Q: What does r2SCAN give for Rh2TiGa [Fm-3m]?
A: The mean Bader charge (Rh) is -0.95 e, the mean Bader charge (Ti) is 1.52 e and the mean Bader charge (Ga) is 0.38 e.

Task: estimate the r2SCAN result for HfZn3 [Cmcm].
Answer: mean Bader charge (Hf) 1.39 e and mean Bader charge (Zn) -0.46 e

Q: What does r2SCAN give for Cr2FeAl [F-43m]?
A: The mean Bader charge (Cr) is 0.05 e, the mean Bader charge (Fe) is -1.16 e and the mean Bader charge (Al) is 1.07 e.

Q: What does r2SCAN give for BiCo2GaS6 [P2_1/m]?
A: The mean Bader charge (Bi) is 1.30 e, the mean Bader charge (Co) is 0.83 e, the mean Bader charge (Ga) is 1.30 e and the mean Bader charge (S) is -0.71 e.

Task: estimate the r2SCAN+rVV10 result for Cs2Sr2BiP [P4mm].
Answer: mean Bader charge (Cs) 0.68 e, mean Bader charge (Sr) 1.34 e, mean Bader charge (Bi) -1.96 e and mean Bader charge (P) -2.07 e

Task: estimate the r2SCAN+rVV10 result for Zr2SbSe2 [R-3m].
Answer: mean Bader charge (Zr) 1.77 e, mean Bader charge (Sb) -1.46 e and mean Bader charge (Se) -1.04 e

Task: estimate the r2SCAN result for TiO2 [I4/mmm].
Answer: mean Bader charge (Ti) 2.34 e and mean Bader charge (O) -1.17 e

Task: estimate the r2SCAN result for Mg2Au [P-62m].
Answer: mean Bader charge (Mg) 1.52 e and mean Bader charge (Au) -3.04 e

Q: What does r2SCAN+rVV10 give for CuPS3 [C2/m]?
A: The mean Bader charge (Cu) is 0.74 e, the mean Bader charge (P) is 1.33 e and the mean Bader charge (S) is -0.69 e.

Task: estimate the r2SCAN result for Y2Rh6BC [Fm-3m].
Answer: mean Bader charge (Y) 1.76 e, mean Bader charge (Rh) -0.44 e, mean Bader charge (B) -0.15 e and mean Bader charge (C) -0.75 e

Task: estimate the r2SCAN+rVV10 result for Bi3SbSe3 [P2_1/m].
Answer: mean Bader charge (Bi) 0.88 e, mean Bader charge (Sb) -0.45 e and mean Bader charge (Se) -0.73 e

Q: What does r2SCAN+U give for Ba2AcNpO6 [P2_1/c]?
A: The mean Bader charge (Ba) is 1.57 e, the mean Bader charge (Ac) is 2.24 e, the mean Bader charge (Np) is 2.66 e and the mean Bader charge (O) is -1.34 e.

Task: estimate the r2SCAN result for Ca2Pd2Pt2As3 [I-4m2].
Answer: mean Bader charge (Ca) 1.47 e, mean Bader charge (Pd) -0.28 e, mean Bader charge (Pt) -0.82 e and mean Bader charge (As) -0.25 e

Q: What does r2SCAN give for SrMnPtO6 [P312]?
A: The mean Bader charge (Sr) is 1.71 e, the mean Bader charge (Mn) is 2.02 e, the mean Bader charge (Pt) is 1.94 e and the mean Bader charge (O) is -0.95 e.

Task: estimate the r2SCAN result for Y3RhIr2In3 [P-62m].
Answer: mean Bader charge (Y) 1.70 e, mean Bader charge (Rh) -1.36 e, mean Bader charge (Ir) -1.94 e and mean Bader charge (In) 0.04 e

Q: What does r2SCAN give for SrAl2C2 [P-3m1]?
A: The mean Bader charge (Sr) is 1.35 e, the mean Bader charge (Al) is 2.29 e and the mean Bader charge (C) is -2.96 e.

Task: estimate the r2SCAN+U result for BiNiTaO6 [P42nm].
Answer: mean Bader charge (Bi) 2.67 e, mean Bader charge (Ni) 1.41 e, mean Bader charge (Ta) 3.06 e and mean Bader charge (O) -1.19 e

Task: estimate the r2SCAN result for La4CuZn3 [P4/mmm].
Answer: mean Bader charge (La) 1.14 e, mean Bader charge (Cu) -1.24 e and mean Bader charge (Zn) -1.11 e

Q: What does r2SCAN give for NiAuF [Cmc2_1]?
A: The mean Bader charge (Ni) is 0.97 e, the mean Bader charge (Au) is -0.23 e and the mean Bader charge (F) is -0.74 e.

Q: What does r2SCAN give for RhPt2Al4 [R-3m]?
A: The mean Bader charge (Rh) is -1.56 e, the mean Bader charge (Pt) is -3.40 e and the mean Bader charge (Al) is 2.09 e.

Q: What does r2SCAN+U give for FrNp2O6 [P-1]?
A: The mean Bader charge (Fr) is 0.93 e, the mean Bader charge (Np) is 2.80 e and the mean Bader charge (O) is -1.09 e.

Q: What does r2SCAN+rVV10 give for CoAuSb6 [C2/m]?
A: The mean Bader charge (Co) is -0.19 e, the mean Bader charge (Au) is -0.65 e and the mean Bader charge (Sb) is 0.14 e.

Task: estimate the r2SCAN result for Li6Sn4O11 [P-1].
Answer: mean Bader charge (Li) 0.90 e, mean Bader charge (Sn) 2.53 e and mean Bader charge (O) -1.41 e

Task: estimate the r2SCAN+rVV10 result for Ag4Sn2Se5 [R-3m].
Answer: mean Bader charge (Ag) 0.33 e, mean Bader charge (Sn) 0.97 e and mean Bader charge (Se) -0.66 e

Q: What does r2SCAN give for CsBrO3 [R3m]?
A: The mean Bader charge (Cs) is 0.90 e, the mean Bader charge (Br) is 2.09 e and the mean Bader charge (O) is -1.00 e.

Task: estimate the r2SCAN result for Ca2Mg3Ga [Cm].
Answer: mean Bader charge (Ca) 1.30 e, mean Bader charge (Mg) 0.06 e and mean Bader charge (Ga) -2.77 e

Task: estimate the r2SCAN result for MoPt6Cu [P4/mmm].
Answer: mean Bader charge (Mo) 1.31 e, mean Bader charge (Pt) -0.29 e and mean Bader charge (Cu) 0.43 e

Q: What does r2SCAN+rVV10 give for C10H12O8 [P-1]?
A: The mean Bader charge (C) is 0.85 e, the mean Bader charge (H) is 0.08 e and the mean Bader charge (O) is -1.18 e.

Q: What does r2SCAN+rVV10 give for Cs3UNp2S6 [C2/m]?
A: The mean Bader charge (Cs) is 0.77 e, the mean Bader charge (U) is 1.95 e, the mean Bader charge (Np) is 1.87 e and the mean Bader charge (S) is -1.33 e.

Q: What does r2SCAN give for FePd4Cu5 [P4/mmm]?
A: The mean Bader charge (Fe) is 0.51 e, the mean Bader charge (Pd) is -0.30 e and the mean Bader charge (Cu) is 0.14 e.

Task: estimate the r2SCAN result for La6CoNiSn2 [I4/mmm].
Answer: mean Bader charge (La) 1.12 e, mean Bader charge (Co) -1.37 e, mean Bader charge (Ni) -1.40 e and mean Bader charge (Sn) -1.99 e

Q: What does r2SCAN give for La4B4Cl5 [C2/m]?
A: The mean Bader charge (La) is 1.76 e, the mean Bader charge (B) is -0.75 e and the mean Bader charge (Cl) is -0.81 e.